Simulation summary

CaAuBiSe3 (space group P21/m), (100) surface, 15.1 Å film; GGA-PBEsol; ionization potential: 4.77 eV
cobalt(II) fluorosulfate (space group #147), two-dimensional (2D) nanosheet, 1L; r²SCAN; calculated band gap: 1.81 eV
SnPt3SSe7 (space group P3m1), neutral O interstitial, 48-atom cell, from the pure elements; rVV10; defect formation energy: -0.63 eV
Ag₃O (space group #162); BEEF-vdW; calculated band gap: 0.00 eV
nickel dichloride (space group #186); rVV10; net moment: 0.67 μB per atom
Ti₄Pt₃NiGe₄ (space group #160), neutral v_Ge (site 2 of 4), 36 atoms per supercell, pure elements as reference; r²SCAN; defect formation energy: 4.15 eV
Rb₂CuAuO₄ (space group #38); SCAN0 (remark: doubtful: it includes the strain energy of another functional's geometry); energy of mixing from RbCuO2 and RbAuO2 in the Cmcm structure: 12.94 meV/atom
Sc₄Pd₄SnPb (space group #83); LAK; density of states within about 0.4 eV of the Fermi level: 0.466 states/eV per atom
RbK₂I₃ (space group #164), neutral v_Rb, supercell size: 24 atoms; r²SCAN; net spin moment of the cell: 0.980 μB; largest spin moment on one atom: 0.124 μB
CoPdNi (100) (space group #12), 10.6 Å thick film; HSE; density of states within about 0.2 eV of the Fermi level: 0.289 states/eV per atom; spin polarisation near the Fermi level: -21.58 %; largest spin moment on one atom: 2.269 μB
Y₅As₃ (space group #193), Hf_Y (15-fold site), 1/20 substitution; HSE; substitution energy: 1.21 eV
ZrSnSe4, sheet; HSE (remark: doubtful); electron affinity: 4.31 eV
Y₅Ag (space group #123), Ta_Y (site 1 of 3), 1/20 substitution; MS-PBEl (remark: doubtful: it includes the strain energy of another functional's geometry); substitution energy: 1.43 eV
SrSiV2O8 (space group P-3), neutral O vacancy (3-fold site), 36-atom cell, from the pure elements; HSE (remark: doubtful: it includes the strain energy of another functional's geometry); defect formation energy: 3.55 eV
MnAu₇In₂Sb₂ (space group #139), neutral v_In, supercell size: 24 atoms; PBEsol+DMFT (remark: not the ground state); largest lasting moment of a d shell in the paramagnet: 4.094 μB; largest instantaneous moment of a d shell: 4.165 μB
Ti₂VMo₂ (space group #166); HSEsol; calculated band gap: 0.00 eV